crystal & space group & system & theory & remark & result \\
\hline
Ir3VO8 & Cmmm & - & GGA-PBE & - & electronic density of states near the Fermi level (within about 0.4 eV) 0.469 states/eV per atom; spin polarisation of the electronic states near the Fermi level 18.38 % \\
Mo1 Nb1 S2 Se2 & P6̄m2 & - & r²SCAN+D3(BJ)-ATM+SOC & - & electronic density of states near the Fermi level (within about 0.4 eV) 0.381 states/eV per atom \\
Ca1 O4 Ti2 & Cmcm & - & GFN1-xTB (tight binding) & - & electronic density of states near the Fermi level (within about 0.4 eV) 0.729 states/eV per atom \\
Fe1 O7 Sr3 W1 & I4mm & +5.4% shear, axes [001] and [110] & GGA-PBE & doubtful & electronic density of states near the Fermi level (within about 0.4 eV) 0.312 states/eV per atom; spin polarisation of the electronic states near the Fermi level -47.14 % \\
Fe1 Mo1 Ni2 P2 & Amm2 & (001) plane strained biaxially by -2% & GGA-PBEsol & - & electronic density of states near the Fermi level (within about 0.4 eV) 0.664 states/eV per atom; spin polarisation of the electronic states near the Fermi level -29.15 %; largest local spin magnetic moment μ_spin 1.562 μB; strain-induced change in total energy 10.45 meV atom⁻¹; direction-averaged in-plane stress σ_ip (positive for tension) -7.337 GPa \\
TaWMo2Si8 & Cmm2 & at 1.5 GPa & GGA-PBEsol & - & electronic density of states near the Fermi level (within about 0.4 eV) 0.237 states/eV per atom \\
B5 N8 Sb3 & P3m1 & - & PBE+D3(BJ) & - & electronic density of states near the Fermi level (within about 0.4 eV) 0.069 states/eV per atom \\
Mo3 Re1 S8 & Pmm2 & (010) plane strained biaxially by -0.8% & GFN1-xTB (tight binding) & doubtful: it relaxed to a cell whose proportions differ from the given one's by over 8% & electronic density of states near the Fermi level (within about 0.4 eV) 0.266 states/eV per atom; strain-induced change in total energy 1.326 meV atom⁻¹; direction-averaged in-plane stress σ_ip (positive for tension) -1.441 GPa \\
C1 N3 Ti8 & C222 & +3.6% (001) biaxial strain, out-of-plane dimension fixed & GGA-PBEsol & - & electronic density of states near the Fermi level (within about 0.4 eV) 0.541 states/eV per atom; strain-induced change in total energy 37.51 meV atom⁻¹; direction-averaged in-plane stress σ_ip (positive for tension) 12.54 GPa \\
HfZrTi2Se8 & Pmm2 & - & PW91 & doubtful & electronic density of states near the Fermi level (within about 0.4 eV) 0.566 states/eV per atom; spin polarisation of the electronic states near the Fermi level 41.85 % \\
Pb6O & P-31c & -3% biaxial strain in the (0001) plane & GGA-PBE & - & electronic density of states near the Fermi level (within about 0.4 eV) 0.443 states/eV per atom; direction-averaged in-plane stress σ_ip (positive for tension) -1.434 GPa \\
Hf1 N6 Nb5 & C2/m & uniaxial [100] strain of +0.75% & GGA-PBE & - & electronic density of states near the Fermi level (within about 0.4 eV) 0.371 states/eV per atom; strain-induced change in total energy 0.585 meV atom⁻¹; uniaxial normal stress (compression negative) 2.311 GPa \\
Cu3 S2 Se1 & P6̄m2 & (0001) plane strained biaxially by -1.5% & GGA-PBEsol & - & electronic density of states near the Fermi level (within about 0.4 eV) 0.288 states/eV per atom; strain-induced change in total energy 5.808 meV atom⁻¹; direction-averaged in-plane stress σ_ip (positive for tension) -3.545 GPa \\
β-tantalum & P4₂/mnm & (001) plane strained biaxially by +0.5% & GGA-PBE & - & electronic density of states near the Fermi level (within about 0.4 eV) 0.880 states/eV per atom; strain-induced change in total energy 0.807 meV atom⁻¹; direction-averaged in-plane stress σ_ip (positive for tension) 1.420 GPa \\
Ti4GeSi7 & C2 & - & GGA-PBEsol & doubtful: the average over energy may be far from the value at the Fermi level itself, and can even change the other way & electronic density of states near the Fermi level (within about 0.4 eV) 0.361 states/eV per atom \\
Cu8 Mg3 Pd1 & P4̄m2 & +6.75% shear, axes [100] and [001] & GGA-PBEsol & - & electronic density of states near the Fermi level (within about 0.4 eV) 0.356 states/eV per atom; shear stress 3.794 GPa \\